First-principles data

r2SCAN+rVV10 on rescaled rev-vdW-DF2 geometries run on N-terminated (10-11) surface of epsilon-phase TaN containing one F-on-Ta point defect at a depth of 0.6 Å, optimized geometry has F off its nominal site (remark: the same calculation in rev-vdW-DF2 missed its lab check on pure metals; metastable, as the impurity lies over 1 eV lower away from the site) finished: substitutional formation energy E_f (μ_F from gaseous HF minus 1/2 H2, μ_Ta from bulk solid Ta) = 0.26 eV
RPBE//rev-vdW-DF2 run on bond scission of adsorbed CH2NH that gives CH2N* and H* on molybdenum (321) (remark: not checked against measurements) finished: reaction energy at infinite separation of the adsorbed species = -0.68 eV
HSE06 (partly with r2SCAN force constants) + T-matrix and Boltzmann transport run on ZnInGaO4 in R3m, substitutional Mg impurity at the Ga site (MgGa), ordered structure, charge state -1, phonon-carrier scattering neglected, directionally averaged (remark: the same calculation in r2SCAN missed its lab check on dopants that give free carriers; the defect's scattering is probably a little low; the real, disordered material conducts heat much less well) finished: defect concentration for a 10% reduction in lattice thermal conductivity at room temperature = 2.9e+20 cm^-3
DD-RSH-CAM run on alpha-BeO, substitutional Ti impurity at the Be site (TiBe) (remark: this method missed its lab check on levels) finished: spectral width of the emission at room temperature (h⁺ capture, initial q = 0) = 0.88 eV